First-principles data

We ran DFT (PBEsol) on AgPN2 [I-42d] (remark: without LO-TO splitting) and found that its maximum zone-center phonon frequency (no LO-TO splitting) is 1060 cm^-1.
We ran PET-OMAD-S (machine-learned potential) on Al₅N₂P₃ [R3m, rhombohedral] (-0.8% uniaxial deformation along [112̄0]) (remark: without LO-TO splitting) and found that its maximum zone-center phonon frequency (no LO-TO splitting) is 678 cm^-1.
We ran DFT (PBEsol) on CuScSn [P6₃mc, hexagonal] (lattice parameters set to CuTiSn values) (remark: without LO-TO splitting) and found that its maximum zone-center phonon frequency (no LO-TO splitting) is 321 cm^-1.
When In₄PN₂Sb [P4̄m2, tetragonal] is calculated with HSE06 hybrid DFT (remark: without LO-TO splitting), the maximum zone-center phonon frequency (no LO-TO splitting) is 465 cm^-1.
When MgTiCu₄ [Cmmm, orthorhombic] is calculated with DFT (PBEsol) (remark: without LO-TO splitting), the maximum zone-center phonon frequency (no LO-TO splitting) is 318 cm^-1.
We ran HSE06 hybrid DFT on GdPdSb [F-43m] (remark: without LO-TO splitting) and found that its maximum zone-center phonon frequency (no LO-TO splitting) is 145 cm^-1.
We ran MACE-MPA-0 (machine-learned potential) on SrMoF6 [I4/m] (+2% uniaxial strain along [110], other dimensions held) (remark: without LO-TO splitting) and found that its maximum zone-center phonon frequency (no LO-TO splitting) is 577 cm^-1.
When Al₂Te₅ [Cmc2₁, orthorhombic] (biaxially strained by +2% in the (001) plane, cell otherwise fixed) is calculated with HSE06+D3 (remark: without LO-TO splitting), the maximum zone-center phonon frequency (no LO-TO splitting) is 390 cm^-1.